{"compound": "B2 AgSc", "method": "GGA-PBEsol", "density of electronic states g(E) within roughly 0.2 eV on either side of the Fermi level [states/eV per atom]": 0.859, "average band velocity magnitude at EF [10⁵ m/s]": 4.347}
{"compound": "hexagonal InCuLu", "space_group": "P-62m", "system": "(10-10) face, 12.6 Å film", "method": "AM05", "remark": "doubtful", "density of electronic states g(E) within roughly 0.2 eV on either side of the Fermi level [states/eV per atom]": 0.590}
{"compound": "rhombohedral Zn2PdMg4", "space_group": "R-3m", "method": "LDA", "remark": "doubtful: it includes the strain energy of another functional's geometry", "formation enthalpy [eV atom⁻¹]": -0.24}
{"compound": "tetragonal AlSc5Mg4", "space_group": "P4/mmm", "system": "Mn substituting for Mg (Mn_Mg) (14-fold site), 1 in 16", "method": "r²SCAN", "lattice parameter along the a axis [Å]": 3.529, "length of lattice vector c [Å]": 17.65, "⟨d⟩ from the doped site to its 14 NNs [Å]": 3.123, "lattice volume change on a per-atom basis [%]": -1.789}
{"compound": "monoclinic VTi3C2N2", "space_group": "Cm", "system": "(010) face, 4.5 Å film", "method": "HISS", "density of electronic states g(E) within roughly 0.2 eV on either side of the Fermi level [states/eV per atom]": 0.261}
{"compound": "orthorhombic CuAu14Ge", "space_group": "Amm2", "system": "neutral Au vacancy defect (Vac_Au) (site 1 of 7), 32-atom cell, from the pure elements", "method": "HSE", "remark": "doubtful: it includes the strain energy of another functional's geometry", "formation enthalpy [eV]": 0.60}
{"compound": "monoclinic SnCd2Cs2Te4", "space_group": "C2/m", "system": "(010) face, 9.3 Å film", "method": "MS-PBEl", "VBM depth below vacuum [eV]": 3.91}
{"compound": "monoclinic Ge5Si", "space_group": "P2_1", "system": "(001) face, 11.8 Å film, hydrogen-capped", "method": "HSE", "distance between the slab's top and bottom atomic planes, not counting H [Å]": 10.85, "shortest distance between non-H atoms [Å]": 2.406}